DFT results

| Compound | Space group | System | Method | Remark | Energy of substitution [eV] |
|---|---|---|---|---|---|
| Ba₂Au₅As₃ | C222 | Pb atom occupying an Au lattice site (PbAu) (site 4 of 4), 1 in 15 | PBEsol | - | 0.4 |
| Hf5Ga2C3 | C2/m | B substituting for C (site 2 of 2), 1 in 9 | PBEsol | - | 1.3 |
| WGe2 | I4/mmm | Li substituting for Ge, 1 in 18 | PBEsol | - | 0.1 |
| Ag₂SeO₄ | Fddd | Zn atom occupying an Ag lattice site (ZnAg), 1 in 8 | r2SCAN+D3(BJ)+SOC | - | -1.0 |
| ordered Zr₀.₇₅Ti₀.₂₅Rh | P4/mmm | Ta atom occupying a Zr lattice site (TaZr) (12-fold site), 1 in 12 | MACE-MPA-0 (machine-learned potential) | - | 0.8 |
| MoCuAl₄ | P4/mmm | W atom occupying a Mo lattice site (WMo), 1 in 4 | vdW-DF3-opt1 | - | 0.5 |
| VRuRhZn | F4̄3m | Mo atom occupying a vanadium lattice site (Mo_{V}), 1 in 8 | HSE06 | - | 1.9 |
| Ba₄PI₅ | P1̄ | Te atom occupying an I lattice site (TeI) (site 3 of 3), 1 in 15 | optB86b-vdW | doubtful: it includes the strain energy of another functional's geometry | 2.2 |
| Th5Pb4 | P63/mcm | As substituting for Pb (9-fold site), 1 in 16 | SCAN+rVV10 | doubtful: it includes the strain energy of another functional's geometry | -0.8 |
| VRuNiGa | I4̄m2 | Fe atom occupying a Ni lattice site (Fe_{Ni}), 1 in 8 | rev-vdW-DF2 | doubtful: it includes the strain energy of another functional's geometry | 0.2 |
| RbAcIn₂Br₆ | R3 | Zn atom occupying an In lattice site (ZnIn) (site 1 of 2), 1 in 6 | HSE06 | doubtful: it includes the strain energy of another functional's geometry | 1.5 |
| Sc4In3N7 | R3 | O substituting for N (site 2 of 3), 1 in 14 | r²SCAN | - | -2.0 |
| ordered BeSnP₁.₅As₀.₅ | C2 | Si atom occupying a Sn lattice site (SiSn), 1 in 12 | N12 | doubtful: the cell isn't fully relaxed | -0.3 |
| AuAg₂Sn | I4̄m2 | Cu atom occupying an Au lattice site (CuAu), 1 in 8 | HSE06 | - | 0.4 |
| Hf2VC3 | P-3m1 | B substituting for C (next to 3 Hf and 3 V), 1 in 12 | r²SCAN | - | 0.6 |
| GaSiTe4 | I-4 | Al substituting for Ga, 1 in 8 | r²SCAN | - | -0.3 |